Relaxed structures from a DFT study of S on Zn's site at the Zn core of the 30° Shockley partial in ZnS (F-43m)

They can include metastable forms and reference structures, such as a clean host or a free molecule. Learned potentials proposed many of the starting structures, and made any amorphous part.

The defect in the perfect supercell (S289Zn287, charge +1, net moment 1 μB), relaxed in r2SCAN:
576
Lattice="19.8046 -18.672 0 19.8046 18.672 0 0 0 15.2456" pbc="T T T"
Zn 22.005 -15.563 0.001
S 21.996 -13.231 0.002
Zn 24.195 -12.457 0.005
Zn 17.6 -12.447 0
S 17.596 -10.115 0.001
S 24.186 -10.123 0.007
Zn 26.382 -9.351 0.012
Zn 13.201 -9.335 -0.001
Zn 19.795 -9.337 0.003
S 13.201 -7.003 0
S 19.793 -7.003 0.003
S 26.36 -7.016 0.02
Zn 28.561 -6.265 0.029
Zn 8.806 -6.225 -0.001
Zn 15.399 -6.222 0.001
Zn 21.99 -6.226 0.005
S 8.806 -3.891 0
S 15.402 -3.889 0.002
S 22.001 -3.892 0.001
Zn 4.413 -3.114 -0.001
Zn 11.005 -3.112 0.001
Zn 17.601 -3.111 0.002
S 4.405 -0.781 0
S 11.004 -0.778 0.002
S 17.603 -0.776 0.003
Zn 6.606 -0.005 0.002
Zn 13.204 -0.001 0.003
Zn 19.803 -0.001 0.002
Zn 33.024 0.002 0
S 6.6 2.328 0.003
S 13.204 2.335 0.005
S 19.805 2.334 0.005
Zn 8.8 3.1 0.007
Zn 15.405 3.107 0.006
Zn 22.005 3.11 0
S 8.795 5.434 0.009
S 15.405 5.446 0.013
S 22.007 5.444 0.004
Zn 10.994 6.202 0.018
Zn 17.608 6.22 0.01
Zn 24.208 6.222 -0.002
S 10.994 8.536 0.019
S 17.607 8.559 0.014
S 24.209 8.555 0.001
Zn 19.814 9.332 0.008
S 19.819 11.667 0.006
S 26.411 11.667 -0.002
Zn 22.023 12.446 0.001
S 22.015 14.78 -0.001
Zn 17.632 15.559 0.002
Zn 30.754 -3.138 0.071
Zn 13.198 9.277 0.073
Zn 15.43 12.414 0.062
S 13.303 11.563 0.214
Zn 18.706 -15.559 1.904
S 18.699 -13.228 1.905
S 25.301 -13.23 1.91
Zn 20.899 -12.45 1.908
Zn 14.301 -12.447 1.904
S 14.299 -10.116 1.905
S 20.893 -10.117 1.909
S 27.498 -10.12 1.914
Zn 9.903 -9.337 1.903
Zn 16.498 -9.335 1.907
Zn 23.09 -9.341 1.913
S 9.903 -7.004 1.904
S 16.497 -7.002 1.907
S 23.083 -7.006 1.914
S 29.694 -7.013 1.925
Zn 12.102 -6.224 1.905
Zn 18.695 -6.223 1.909
Zn 25.275 -6.23 1.924
S 5.508 -3.893 1.905
S 12.104 -3.89 1.906
S 18.7 -3.889 1.908
S 25.303 -3.895 1.901
S 31.927 -3.923 1.885
Zn 7.708 -3.115 1.906
Zn 14.303 -3.112 1.907
Zn 20.898 -3.112 1.906
Zn 27.497 -3.12 1.897
Zn 34.126 -3.111 1.899
S 1.105 -0.779 1.903
S 7.704 -0.781 1.907
S 14.304 -0.777 1.909
S 20.903 -0.778 1.907
S 27.514 -0.789 1.886
S 34.115 -0.785 1.897
Zn 3.308 -0.001 1.905
Zn 9.904 -0.006 1.909
Zn 16.503 -0.001 1.909
Zn 23.101 -0.001 1.902
Zn 29.713 -0.018 1.876
Zn 36.32 0.003 1.902
S 3.3 2.332 1.906
S 9.902 2.328 1.912
S 16.504 2.334 1.913
S 23.105 2.332 1.904
S 29.714 2.312 1.884
S 36.308 2.331 1.901
Zn 5.501 3.108 1.908
Zn 12.102 3.099 1.915
Zn 18.705 3.11 1.911
Zn 25.303 3.111 1.899
Zn 31.908 3.112 1.899
S 12.103 5.434 1.92
S 18.705 5.446 1.915
S 25.307 5.442 1.903
S 31.906 5.44 1.9
Zn 7.695 6.216 1.913
Zn 14.31 6.186 1.936
Zn 20.908 6.22 1.91
Zn 27.506 6.222 1.9
S 20.909 8.555 1.912
S 27.508 8.554 1.903
Zn 9.892 9.322 1.922
Zn 16.514 9.322 1.931
Zn 23.112 9.333 1.907
S 16.553 11.657 1.948
S 23.114 11.666 1.907
Zn 18.744 12.445 1.924
Zn 25.316 12.446 1.905
S 18.719 14.779 1.905
Zn 20.922 15.562 1.905
Zn 31.897 -6.266 1.967
S 14.324 8.514 1.959
S 19.805 -16.339 3.809
Zn 22.006 -15.561 3.812
S 15.401 -13.227 3.809
S 22.001 -13.228 3.813
Zn 24.2 -12.451 3.815
Zn 17.601 -12.447 3.811
S 11.001 -10.116 3.808
S 17.597 -10.115 3.812
S 24.197 -10.117 3.816
Zn 13.2 -9.334 3.81
Zn 19.795 -9.336 3.815
Zn 26.395 -9.342 3.818
S 13.2 -7.002 3.811
S 19.792 -7.002 3.815
S 26.394 -7.006 3.819
Zn 8.807 -6.225 3.811
Zn 15.398 -6.222 3.812
Zn 21.987 -6.224 3.818
Zn 28.589 -6.232 3.822
S 8.806 -3.892 3.811
S 15.401 -3.888 3.814
S 22.001 -3.89 3.811
S 28.607 -3.896 3.797
S 35.217 -3.898 3.8
Zn 4.413 -3.112 3.81
Zn 11.006 -3.114 3.813
Zn 17.6 -3.11 3.814
Zn 24.197 -3.111 3.806
Zn 30.802 -3.116 3.784
S 4.405 -0.779 3.811
S 11.005 -0.78 3.815
S 17.603 -0.775 3.817
S 24.208 -0.779 3.804
S 30.813 -0.786 3.784
S 37.414 -0.781 3.806
Zn 0.008 0.001 3.809
Zn 6.607 -0.002 3.812
Zn 13.204 -0.005 3.817
Zn 19.802 0 3.813
Zn 26.405 -0.002 3.795
Zn 33.012 0.004 3.801
S 6.602 2.333 3.814
S 13.205 2.33 3.821
S 19.805 2.335 3.817
S 26.409 2.329 3.8
S 33.009 2.331 3.802
Zn 8.802 3.108 3.816
Zn 15.407 3.097 3.826
Zn 22.005 3.11 3.811
Zn 28.608 3.107 3.79
Zn 35.211 3.115 3.807
S 8.8 5.444 3.818
S 15.412 5.431 3.84
S 22.007 5.444 3.815
S 28.609 5.438 3.801
Zn 11 6.215 3.822
Zn 17.611 6.214 3.826
Zn 24.208 6.221 3.81
Zn 30.806 6.225 3.805
S 17.615 8.549 3.834
S 11.003 8.553 3.825
S 24.209 8.554 3.812
Zn 13.206 9.318 3.84
Zn 19.817 9.329 3.822
Zn 26.41 9.333 3.809
S 19.829 11.664 3.826
S 26.412 11.666 3.81
Zn 15.416 12.438 3.825
Zn 22.028 12.447 3.816
S 22.016 14.78 3.809
Zn 17.617 15.56 3.806
S 13.216 11.655 3.865
Zn 18.708 -15.557 5.714
S 18.702 -13.226 5.716
S 25.303 -13.227 5.721
Zn 14.302 -12.444 5.713
Zn 20.902 -12.448 5.718
S 14.299 -10.113 5.716
S 20.898 -10.114 5.719
S 27.501 -10.115 5.724
Zn 9.903 -9.336 5.715
Zn 16.498 -9.333 5.717
Zn 23.096 -9.338 5.721
Zn 29.697 -9.341 5.721
S 9.904 -7.003 5.716
S 16.496 -7.001 5.718
S 23.093 -7.003 5.72
S 29.701 -7.003 5.729
Zn 12.103 -6.223 5.718
Zn 18.692 -6.221 5.719
Zn 25.287 -6.225 5.718
Zn 31.895 -6.223 5.728
S 5.511 -3.892 5.715
S 12.104 -3.889 5.719
S 18.7 -3.888 5.719
S 25.3 -3.891 5.711
S 31.913 -3.89 5.684
Zn 7.711 -3.112 5.717
Zn 14.303 -3.111 5.72
Zn 20.898 -3.11 5.716
Zn 27.493 -3.11 5.697
Zn 34.115 -3.105 5.695
S 1.106 -0.779 5.713
S 7.706 -0.778 5.718
S 14.305 -0.776 5.723
S 20.905 -0.777 5.717
S 27.507 -0.779 5.701
S 34.113 -0.777 5.704
Zn 3.309 0.001 5.716
Zn 9.906 -0.001 5.72
Zn 16.504 0 5.725
Zn 23.104 0 5.711
Zn 29.7 0.011 5.683
Zn 36.317 0.006 5.708
S 3.302 2.334 5.717
S 9.904 2.335 5.722
S 16.506 2.336 5.735
S 23.108 2.333 5.715
S 29.708 2.337 5.7
S 36.31 2.335 5.712
Zn 5.503 3.111 5.719
Zn 12.103 3.108 5.724
Zn 18.707 3.108 5.725
Zn 25.308 3.11 5.708
Zn 31.908 3.119 5.705
S 12.104 5.446 5.729
S 18.709 5.444 5.733
S 25.309 5.442 5.713
S 31.907 5.447 5.711
Zn 7.697 6.22 5.722
Zn 14.304 6.215 5.735
Zn 20.911 6.218 5.723
Zn 27.509 6.221 5.708
S 20.912 8.553 5.727
S 27.509 8.553 5.714
Zn 16.512 9.33 5.732
Zn 23.115 9.332 5.719
S 16.517 11.666 5.732
S 23.12 11.665 5.72
Zn 18.722 12.447 5.72
Zn 25.32 12.447 5.717
S 18.716 14.78 5.709
Zn 20.92 15.561 5.712
S 14.309 8.554 5.751
Zn 30.781 -3.075 7.544
S 19.807 -16.336 7.62
Zn 22.009 -15.558 7.622
S 15.402 -13.222 7.619
S 22.003 -13.226 7.624
Zn 17.603 -12.444 7.621
Zn 24.202 -12.45 7.626
S 11.002 -10.114 7.621
S 17.598 -10.112 7.623
S 24.198 -10.115 7.627
Zn 13.201 -9.333 7.621
Zn 19.796 -9.335 7.624
Zn 26.395 -9.34 7.627
S 13.201 -7.001 7.623
S 19.792 -7.002 7.623
S 26.388 -7.004 7.624
Zn 8.808 -6.223 7.623
Zn 15.399 -6.221 7.625
Zn 21.986 -6.223 7.621
Zn 28.574 -6.22 7.614
S 8.807 -3.89 7.623
S 15.403 -3.888 7.626
S 21.998 -3.89 7.621
S 28.6 -3.886 7.606
S 35.222 -3.884 7.601
Zn 4.417 -3.111 7.619
Zn 11.007 -3.11 7.624
Zn 17.602 -3.111 7.626
Zn 24.193 -3.11 7.614
S 4.408 -0.778 7.621
S 11.006 -0.775 7.626
S 17.606 -0.776 7.629
S 24.206 -0.778 7.617
S 30.805 -0.756 7.594
S 37.417 -0.775 7.614
Zn 0.013 0.005 7.618
Zn 6.609 0 7.623
Zn 13.206 0.003 7.628
Zn 19.805 -0.001 7.625
Zn 26.402 0.002 7.607
Zn 33.01 0.016 7.599
S 6.604 2.335 7.625
S 13.205 2.341 7.632
S 19.809 2.333 7.629
S 26.409 2.332 7.615
S 33.01 2.341 7.612
Zn 8.803 3.111 7.626
Zn 15.404 3.119 7.638
Zn 22.009 3.109 7.623
Zn 28.605 3.117 7.606
Zn 35.212 3.121 7.615
S 8.8 5.448 7.629
S 22.011 5.443 7.628
S 28.608 5.446 7.616
Zn 10.998 6.219 7.629
Zn 17.61 6.22 7.636
Zn 24.212 6.22 7.621
Zn 30.808 6.227 7.617
S 10.997 8.56 7.633
S 17.608 8.559 7.642
S 24.212 8.554 7.624
Zn 13.189 9.332 7.633
Zn 19.816 9.331 7.63
Zn 26.413 9.333 7.621
S 13.212 11.674 7.635
S 19.821 11.666 7.623
S 26.413 11.667 7.623
Zn 22.025 12.447 7.622
Zn 15.419 12.462 7.618
S 22.02 14.78 7.615
Zn 17.626 15.569 7.609
S 15.402 5.462 7.651
Zn 31.802 -6.143 9.394
Zn 18.71 -15.553 9.524
S 18.701 -13.223 9.527
S 25.304 -13.225 9.532
Zn 14.303 -12.442 9.524
Zn 20.901 -12.447 9.529
S 14.3 -10.112 9.527
S 20.895 -10.115 9.53
S 27.499 -10.111 9.538
Zn 9.904 -9.335 9.527
Zn 16.499 -9.333 9.528
Zn 23.092 -9.339 9.531
Zn 29.691 -9.338 9.524
S 9.905 -7.002 9.528
S 16.498 -7 9.53
S 23.081 -7.005 9.526
S 29.675 -6.996 9.536
Zn 12.104 -6.221 9.529
Zn 18.696 -6.223 9.531
Zn 25.27 -6.226 9.519
S 5.509 -3.891 9.527
S 12.105 -3.888 9.53
S 18.702 -3.889 9.531
S 25.292 -3.892 9.521
S 31.914 -3.841 9.45
Zn 7.71 -3.111 9.528
Zn 14.304 -3.109 9.531
Zn 20.9 -3.112 9.529
Zn 27.479 -3.11 9.503
Zn 34.134 -3.079 9.485
S 1.111 -0.775 9.523
S 7.707 -0.776 9.529
S 14.305 -0.773 9.533
S 20.906 -0.779 9.53
S 27.506 -0.78 9.517
S 34.117 -0.761 9.508
Zn 3.314 0.003 9.526
Zn 9.908 0.003 9.531
Zn 16.505 0.003 9.534
Zn 23.103 -0.001 9.525
Zn 29.693 0.021 9.494
Zn 36.326 0.016 9.515
S 3.304 2.336 9.528
S 9.907 2.34 9.532
S 16.506 2.34 9.538
S 23.109 2.332 9.529
S 29.707 2.343 9.517
S 36.311 2.342 9.522
Zn 5.505 3.112 9.53
Zn 12.105 3.118 9.536
Zn 18.709 3.11 9.534
Zn 25.307 3.111 9.522
Zn 31.909 3.121 9.517
S 18.709 5.447 9.54
S 25.31 5.443 9.527
S 31.907 5.449 9.524
S 12.104 5.462 9.541
Zn 7.697 6.222 9.534
Zn 20.913 6.22 9.533
Zn 27.509 6.223 9.524
S 20.912 8.556 9.535
S 27.51 8.555 9.527
Zn 16.526 9.334 9.548
Zn 23.115 9.334 9.529
S 16.526 11.675 9.522
S 23.113 11.668 9.53
Zn 25.316 12.447 9.528
Zn 18.745 12.453 9.524
S 18.731 14.785 9.51
Zn 20.936 15.566 9.519
Zn 14.3 6.243 9.552
S 14.293 8.614 9.571
Zn 30.71 -3.054 11.254
S 19.808 -16.33 11.431
Zn 22.011 -15.557 11.434
S 15.401 -13.223 11.431
S 21.999 -13.226 11.435
Zn 24.198 -12.454 11.437
Zn 17.602 -12.444 11.433
S 11.002 -10.115 11.433
S 17.597 -10.113 11.434
S 24.189 -10.12 11.437
Zn 13.202 -9.334 11.433
Zn 19.796 -9.336 11.436
Zn 26.385 -9.346 11.444
S 13.201 -7.001 11.435
S 19.794 -7.003 11.437
S 26.354 -7.011 11.424
Zn 8.807 -6.223 11.434
Zn 15.4 -6.221 11.436
Zn 21.99 -6.226 11.437
S 8.807 -3.89 11.434
S 15.403 -3.888 11.436
S 22 -3.892 11.435
S 28.585 -3.906 11.416
S 35.267 -3.845 11.389
Zn 4.415 -3.112 11.432
Zn 11.006 -3.11 11.435
Zn 17.602 -3.11 11.437
Zn 24.195 -3.114 11.432
S 4.407 -0.778 11.433
S 11.006 -0.775 11.436
S 17.605 -0.775 11.438
S 24.205 -0.782 11.431
S 30.809 -0.76 11.41
S 37.426 -0.757 11.424
Zn 0.025 0.014 11.429
Zn 6.609 -0.001 11.435
Zn 13.205 0.003 11.438
Zn 19.804 -0.001 11.436
Zn 26.398 0.002 11.421
Zn 33.02 0.017 11.407
S 6.604 2.334 11.436
S 13.205 2.342 11.44
S 19.808 2.334 11.44
S 26.408 2.331 11.429
S 33.009 2.338 11.425
Zn 8.804 3.109 11.438
Zn 15.404 3.117 11.441
Zn 22.008 3.11 11.434
Zn 28.604 3.114 11.426
Zn 35.213 3.121 11.427
S 8.8 5.448 11.441
S 22.009 5.444 11.438
S 28.608 5.443 11.431
S 15.404 5.461 11.448
Zn 10.995 6.219 11.447
Zn 17.613 6.219 11.445
Zn 24.21 6.222 11.433
Zn 30.807 6.226 11.431
S 17.612 8.56 11.449
S 24.21 8.555 11.435
Zn 19.821 9.334 11.441
Zn 26.411 9.335 11.433
S 19.813 11.67 11.439
S 26.412 11.668 11.433
S 13.251 11.86 11.356
Zn 22.021 12.448 11.435
Zn 15.579 12.524 11.44
S 22.016 14.782 11.431
Zn 17.681 15.595 11.415
Zn 28.547 -6.252 11.452
S 10.977 8.577 11.453
Zn 13.173 9.232 11.498
S 32.173 -5.959 13.092
S 32.009 -3.835 13.146
Zn 18.712 -15.552 13.338
S 18.7 -13.223 13.339
S 25.291 -13.239 13.344
Zn 14.302 -12.446 13.338
Zn 20.901 -12.448 13.342
S 14.299 -10.115 13.339
S 20.893 -10.116 13.342
Zn 9.903 -9.336 13.338
Zn 16.498 -9.335 13.341
Zn 23.091 -9.341 13.345
S 9.904 -7.003 13.339
S 16.498 -7.002 13.341
S 23.086 -7.007 13.344
Zn 12.103 -6.223 13.34
Zn 18.695 -6.223 13.343
Zn 25.282 -6.235 13.347
S 5.508 -3.892 13.339
S 12.104 -3.889 13.341
S 18.701 -3.889 13.342
S 25.301 -3.898 13.337
Zn 7.709 -3.112 13.34
Zn 14.303 -3.11 13.342
Zn 20.899 -3.113 13.341
Zn 27.488 -3.11 13.325
Zn 34.292 -3.05 13.323
S 1.106 -0.779 13.337
S 7.706 -0.778 13.341
S 14.304 -0.775 13.343
S 20.904 -0.779 13.342
S 27.503 -0.784 13.329
S 34.123 -0.756 13.324
Zn 3.31 -0.003 13.339
Zn 9.906 -0.001 13.342
Zn 16.504 0.001 13.343
Zn 23.101 -0.001 13.337
Zn 29.69 0.001 13.32
Zn 36.34 0.023 13.334
S 3.298 2.329 13.34
S 9.904 2.335 13.344
S 16.505 2.338 13.345
S 23.107 2.332 13.34
S 29.71 2.325 13.331
S 36.311 2.344 13.335
Zn 5.499 3.1 13.343
Zn 12.104 3.111 13.346
Zn 18.707 3.11 13.345
Zn 25.304 3.111 13.335
Zn 31.908 3.114 13.333
S 18.708 5.447 13.35
S 25.308 5.443 13.338
S 31.906 5.442 13.336
S 12.102 5.452 13.35
Zn 20.91 6.221 13.344
Zn 27.507 6.223 13.336
S 20.91 8.556 13.346
S 27.508 8.555 13.338
Zn 23.114 9.333 13.341
S 23.113 11.667 13.339
Zn 25.316 12.447 13.339
S 18.719 14.784 13.335
Zn 20.927 15.562 13.339
S 27.468 -10.147 13.351
Zn 29.661 -9.369 13.381
S 29.522 -7.079 13.357
Zn 7.684 6.196 13.351
Zn 14.304 6.217 13.358
S 14.308 8.574 13.379
Zn 16.524 9.335 13.353
S 16.514 11.676 13.365
Zn 18.733 12.45 13.351
S 19.803 -16.341 15.244
S 15.399 -13.228 15.244
S 11.001 -10.117 15.244
S 28.599 -3.92 15.222
S 35.226 -3.911 15.243
Zn 24.197 -3.115 15.243
S 24.204 -0.782 15.242
S 30.83 -0.827 15.196
S 37.414 -0.782 15.24
Zn 0.011 0.001 15.243
Zn 26.397 0 15.237
S 26.407 2.329 15.239
S 33.007 2.325 15.237
Zn 28.604 3.11 15.236
Zn 35.21 3.115 15.244
S 28.608 5.439 15.24
Zn 30.806 6.224 15.242
Zn 26.41 9.334 15.244
